DFT results

When CH$_2$CCH$_2$* + O* → CH$_2$CCH* + OH* on Pt(111) is calculated with optB88-vdW//rev-vdW-DF2 (remark: the same calculation in rev-vdW-DF2 missed its lab check), the transition-state energy relative to the separately adsorbed reactants is 1.32 eV.

We ran optB88-vdW//rev-vdW-DF2 on RuOF$_4$* + Al* → RuOF$_3$* + AlF* over Ru(0001) at an Al precoverage of 13.8 per nm² (surface cell area 1.02 nm²) (remark: the same calculation in rev-vdW-DF2 missed its lab check on clean surfaces' barriers; an adsorbed state may be short-lived; it may split as it lands; the surface itself rearranges; the barrier may be too high, as the path starts above the reactants' lowest state; the barrier may be too low, as DFT didn't follow the whole path) and found that its transition-state energy relative to the separately adsorbed reactants is 1.22 eV.

When the reaction Ru(EtCp)2* + H* → Ru(EtCp)* + EtCpH* on Al/Ru-terminated RuAl(110) (EtCpH: 1-ethylcyclopentadiene) is calculated with RPBE//rev-vdW-DF2 (remark: the path may rise further; only an estimate, as no saddle converged), the transition-state energy relative to the separately adsorbed reactants is 2.50 eV.

When MoOF$_4$* + Zn* → MoOF$_3$* + ZnF* over Mo(110) at an Zn precoverage of 14.3 per nm² (surface cell area 1.12 nm²) is calculated with r2SCAN+rVV10//rev-vdW-DF2 (remark: the same calculation in rev-vdW-DF2 missed its lab check on clean surfaces' barriers; the barrier may be too low, as DFT didn't follow the whole path; DFT didn't follow the whole path), the transition-state energy relative to the separately adsorbed reactants is 0.20 eV.

We ran RPBE//rev-vdW-DF2 on CoH(PF$_3$)$_4$* + H* → Co(PF$_3$)$_4$* + H$_2$* on Si-terminated CoSi$_2$(111) with a H precoverage of 8.1 per nm² (surface cell area 1.49 nm²) (remark: the layer has a lower arrangement that the search missed; further bonds break past the saddle) and found that its transition-state energy relative to the separately adsorbed reactants is 1.00 eV.

We ran rev-vdW-DF2 on the elementary step Si$_2$H$_6$(ads) + Cl(ads) → SiH$_3$SiH$_2$(ads) + HCl(ads) on NiSi(111) (Ni/Si termination) precovered with 6.9 Cl atoms/nm² (surface cell area 1.16 nm²) (remark: this method missed its lab check on clean surfaces' barriers; the layer rearranges into a higher form than its reference, and a lower one may exist; the surface itself rearranges) and found that its transition-state energy relative to the separately adsorbed reactants is 1.17 eV.

We ran rev-vdW-DF2 on H$_2$O* + Cl* → HCl* + OH* over Rh(211) at an Cl precoverage of 5.6 per nm² (surface cell area 1.07 nm²) (remark: this method missed its lab check on clean surfaces' barriers) and found that its transition-state energy relative to the separately adsorbed reactants is 1.49 eV, its activation energy of the reverse reaction from the separately adsorbed products is 0.51 eV and its change in transition-state energy from the clean surface, with both energies relative to the gas is 1.14 eV.

When the reaction CHCHCCH* + O* → CHCCHC* + OH* on Ir(100) is calculated with optB88-vdW//rev-vdW-DF2 (remark: the same calculation in rev-vdW-DF2 missed its lab check), the transition-state energy relative to the separately adsorbed reactants is 1.06 eV.

When the reaction Zr(N(CH3)2)2* + H* → Zr(N(CH3)2)* + HN(CH3)2* on Al-terminated D023-ZrAl3(110) is calculated with optB88-vdW//rev-vdW-DF2 (remark: the same calculation in rev-vdW-DF2 missed its lab check; the saddle is only one stage's, and another may be higher; DFT didn't follow the whole path), the transition-state energy relative to the separately adsorbed reactants is 1.44 eV.

We ran optB88-vdW//rev-vdW-DF2 on the elementary step CoH(PF$_3$)$_4$(ads) + H(ads) → Co(PF$_3$)$_4$(ads) + H$_2$(ads) on CoSi(100) (Co/Si termination) precovered with 10.2 H atoms/nm² (surface cell area 1.56 nm²) (remark: the same calculation in rev-vdW-DF2 missed its lab check on clean surfaces' barriers) and found that its transition-state energy relative to the separately adsorbed reactants is 0.53 eV.

When the reaction MoOCl4* + H* → MoOCl3* + HCl* on Si-terminated Mo3Si(110) precovered with 14.8 H per nm² (1.35 nm² cell) is calculated with optB88-vdW//rev-vdW-DF2 (remark: the same calculation in rev-vdW-DF2 missed its lab check on clean surfaces' barriers; the layer rearranges into a higher form than its reference, and a lower one may exist; it may split as it lands; the barrier may be too high, as the path starts above the reactants' lowest state; the barrier may be too low, as DFT didn't follow the whole path), the transition-state energy relative to the separately adsorbed reactants is 1.97 eV.

When the reaction MoBr* + H* → Mo* + HBr* on Mo/Si-terminated tetragonal MoSi2(110) is calculated with rev-vdW-DF2 (remark: this method missed its lab check; a lower path, on which other bonds change too, may exist), the transition-state energy relative to the separately adsorbed reactants is 2.06 eV.